DFT results

According to v2-sregTM, the (110) surface of Li2PtAl [F-43m] (film thickness 6.4 Å) (remark: doubtful) has a work function of 3.79 eV.
At the HSE06+D3(BJ) level, NbWMo2Te8 [Pm] shows a density of states within about 0.4 eV of the Fermi level of 0.242 states/eV per atom.
According to WC, the neutral O vacancy (site 8 of 8) in Mg2CdZn5O8 [R3m] (48-atom cell, chemical potentials of the pure elements) (remark: doubtful: it includes the strain energy of another functional's geometry) has a formation energy of 2.20 eV.
At the PBEsol level, Sc2Pd2Ga [Immm] shows a density of states within about 0.4 eV of the Fermi level of 0.706 states/eV per atom.
At the r²SCAN level, a neutral Mg-on-Cu antisite in Mg3RhCu2 [P-3m1] (36-atom cell) shows a mean outward shift of the defect site's first shell of neighbours of 0.041 Å and a largest shift of a host atom of 0.167 Å.
According to PET-OMat-S (machine-learned potential), the (010) surface of Fe4ZnGa [C2/m] (film thickness 8.1 Å) has a surface energy of 1.87 J/m2.
According to r²SCAN, the (010) surface of Pb3Sn2Se5 [Immm] (film thickness 9.1 Å) has an ionization energy of 4.41 eV.
According to SG4, ZrTiV4N2 [Imma] has a density of states within about 0.4 eV of the Fermi level of 0.824 states/eV per atom and an energy of mixing from TiV2N and ZrV2N in the P4/nmm structure of 29.87 meV/atom.
According to PBEsol, the (100) surface of VRu4Ge3 [I4/mmm] (film thickness 6.3 Å) has a surface energy of 1.62 J/m2.
At the PBEsol level, InGa2BP4 [Amm2] shows a shear modulus (Hill average) of 50.18 GPa, a Young's modulus (Hill average) of 125.9 GPa, a Poisson's ratio (Hill average) of 0.255, a Vickers hardness (empirical estimate) of 7.578 GPa, a longitudinal speed of sound in a polycrystal of 6.001 km/s and a transverse speed of sound in a polycrystal of 3.443 km/s.
According to r²SCAN, Mn replacing Mg (site 2 of 3) in Mg5Sb [Cmmm] (sublattice concentration 1/30) has a lattice constant a of 4.384 Å, a lattice constant b of 13.94 Å, a lattice constant c of 4.382 Å, a mean distance from the doped site to its 12 nearest neighbours of 3.103 Å and a change in volume per atom of -1.083 %.
At the HSE06 level, Bi replacing Mg (site 1 of 2) in ordered Mg0.5Cd0.5Te [R3m] (sublattice concentration 1/8) shows a calculated widest gap near the Fermi level of 0.904 eV, a calculated gap between filled and empty levels of 0.904 eV, a net spin moment of the cell of 1 μB and a largest spin moment on one atom of 0.373 μB.
According to HSE06, the (110) surface of ZrAg2In [P4mm] (4.5 Å film) has a work function of 4.11 eV.
At the r²SCAN level, the (001) surface of Fe2Pd7 [Fmmm] (film thickness 11.6 Å) shows a work function of 4.72 eV.
According to TASK, Ge replacing Tl in Li2AgTlCl6 [R3] (sublattice concentration 1/4) has a net spin moment of the cell of 1 μB and a largest spin moment on one atom of 0.265 μB.
At the r²SCAN level, a neutral Pd antisite on the Ge site in Ca3PdIn3Ge2 [P31m] (supercell size: 27 atoms) shows a mean outward shift of the defect site's first shell of neighbours of -0.024 Å and a largest shift of a host atom of 0.056 Å.
According to LDA, S replacing Se (site 1 of 2) in Y8Ge3TeSe4 [R-3m] (sublattice concentration 1/8) (remark: doubtful: it includes the strain energy of another functional's geometry) has a substitution energy of -0.72 eV.
According to HSE12s, Ba7SrPb2Te10 [Amm2] has a calculated band gap of 1.86 eV.
At the vdW-DF-cx level, rhombohedral barium bismuth oxide shows a calculated gap between filled and empty levels of 0.163 eV.
At the AM05 level, BaCaCu2Si2 [P-3m1] shows a bulk modulus of 61 GPa.
At the r²SCAN level, the (100) surface of Zr2Rh2Au [P4/mbm] (film thickness 7.3 Å) (remark: doubtful: the cells may differ in a second way, such as a distortion that only some of them made, so their differences needn't come from the stated change) shows a work function of 3.85 eV.
At the HSE06 level, a neutral Ti antisite on the Hf site in HfTiGe [P4/nmm] (24-atom cell, chemical potentials of the pure elements) (remark: doubtful: it includes the strain energy of another functional's geometry) shows a formation energy of 0.48 eV.
According to PBEsol+DMFT, Mo replacing Fe (site 1 of 4) in MnFe4PdNi4 [P4mm] (25% Mo-doped) has a largest lasting moment of a d shell in the paramagnet of 3.357 μB and a largest instantaneous moment of a d shell of 3.547 μB.
According to PBEsol+DMFT, the (111) surface of K2VBr6 [Fm-3m] (film thickness 11.7 Å) has a calculated band gap of 0.00 eV.